{"formula": "FeGa₂SSe₃", "sg": "P1, triclinic", "xc": "r2SCAN shifted to the HSE06 gap", "refractive index at 589 nm for light polarized at 53° to b": 2.45, "refractive index at 589 nm at 29° to the c axis": 2.49, "refractive index at 589 nm for light polarized at 48° to b": 2.49}